{"formula": "Cu2ZrAs2", "sg": "P-3m1", "xc": "HSE06", "D(E) averaged from about 0.2 eV below to about 0.2 eV above E_F [states/eV per atom]": 0.110}
{"formula": "ZnIn2S2Se2", "sg": "P1", "case": "at 4 GPa", "xc": "PBEsol", "wavenumber of the lowest-lying optical phonon at the Brillouin zone centre (negative if imaginary) [cm⁻¹]": 70.01}
{"formula": "BeZn3S2Se2", "sg": "Amm2", "xc": "r²SCAN", "ρ [g/cm3]": 4.495, "average nearest-neighbor distance ⟨d_NN⟩ [angstrom]": 2.277, "cell parameter a [angstrom]": 3.827, "b [angstrom]": 7.621, "c [angstrom]": 10.82, "⟨d⟩ from the Be site to its 4 NNs [angstrom]": 2.237}
{"formula": "Ti3S3Se2Te", "sg": "R3", "xc": "PBEsol+DMFT", "largest persistent d-electron local moment in the paramagnet [μ_B]": 0.040, "largest instantaneous d-shell magnetic moment [μ_B]": 1.478, "effective mass enhancement": 1.111}
{"formula": "HfSn2O6", "sg": "Cm", "xc": "r²SCAN", "calculated band gap [eV]": 2.7}
{"formula": "MgZn4HgO6", "sg": "C2", "xc": "r2SCAN+D3(BJ)-ATM", "formation energy per atom [eV atom⁻¹]": -1.5}
{"formula": "FrInSe2", "sg": "R-3m", "xc": "HISS", "calculated direct band gap [eV]": 2.178, "hole effective mass m_h* harmonically averaged over directions [m_0]": 0.556, "G_Hill [GPa]": 18.00, "VRH-averaged elastic modulus E [GPa]": 47.21, "C11 [GPa]": 62.65, "C12 [GPa]": 35.76}
{"formula": "Rb2AcYTe4", "sg": "P2/m", "xc": "PBEsol", "hole effective mass m_h* harmonically averaged over directions [m_0]": 0.386, "G_Hill [GPa]": 15.59, "VRH-averaged elastic modulus E [GPa]": 39.28, "Poisson's ratio (Hill)": 0.260, "longitudinal sound speed in the polycrystalline material [km/s]": 3.013}
{"formula": "LiSe8", "sg": "C2/m", "xc": "HSEsol", "D(E) averaged from about 0.4 eV below to about 0.4 eV above E_F [states/eV per atom]": 0.249}
{"formula": "MgAg2GeO4", "sg": "I-4", "xc": "M06-SX", "calculated direct band gap [eV]": 2.527}
{"formula": "MgMoO4", "sg": "I41/a", "xc": "PBEsol", "remark": "without LO-TO splitting", "top zone-centre optical mode [cm⁻¹]": 856}
{"formula": "Zn2SO", "sg": "P-4m2", "xc": "PBEsol", "frequency of the highest optical mode at Γ in the computed cell [cm⁻¹]": 424.1}
{"formula": "ZnHg3SSeTe2", "sg": "Cm", "xc": "AM05", "volume [Å^3/atom]": 29}
{"formula": "KSc2FeO6", "sg": "R-3", "xc": "PBEsol", "volume [Å^3/atom]": 13}
{"formula": "BaRh2Sn", "sg": "R-3m", "xc": "PBEsol", "remark": "doubtful", "ρλ along the c-axis [10⁻¹⁶ Ω m²]": 94.20}
{"formula": "Zn2GeSiN4", "sg": "Pm", "xc": "HSE06", "calculated direct band gap [eV]": 2.032}